Q: What does DFT (PBEsol) give for the V_{Pt}⁰ defect in Pd₅PtZr₂ in Pbam (vs. pure elements, 32 atoms/cell)?
A: The formation energy is 2.83 eV.

Q: What does DFT (r2SCAN) give for a neutral N interstitial in ScTiP in P4/nmm (48-atom cell, from the pure elements)?
A: The formation energy is -1.94 eV.

Q: What does hybrid DFT (HSE06) give for the La_{Sc}⁰ defect (site 2 of 2) in LaSc₆Y in P-6m2 (vs. pure elements, 24 atoms/cell) (remark: doubtful: it includes the strain energy of another functional's geometry)?
A: The formation energy is 0.04 eV.

Task: estimate the DFT (r2SCAN) result for the Hᵢ⁰ defect in BiBr₆InTl₂ in R3 (vs. pure elements, 30 atoms/cell) (remark: doubtful: it includes the strain energy of another functional's geometry).
Answer: formation energy 1.24 eV